Calculated properties

B20 PdGa, (0 0 1) face, film thickness 9.8 Å
functional: DFT-r2SCAN
mean distance to the closest neighbouring atom: 2.543 angstrom
slab thickness between the outermost nuclei: 7.988 angstrom
min. internuclear distance: 2.509 angstrom

ordered Hf₀.₂Ti₀.₈C (I4/m), (1 1 0) face, film thickness 9.8 Å
functional: MACE-MPA-0 (machine-learned potential)
surface energy per unit area: 2.81 J/m2

hcp iron (P6₃/mmc), Cr_Fe, 1 of 36 replaced
functional: DFT-PBEsol
remark: doubtful
average DOS within approximately ±0.4 eV of the Fermi level: 1.234 states/eV per atom
degree of spin polarisation around E_F: 0.20 %
maximum local spin moment: 0.628 μ_B

Pb₂HgS₃ (C2/m), (1 0 0) face, film thickness 12.0 Å
functional: PET-OMat-S (machine-learned potential)
surface energy per unit area: 0.21 J/m2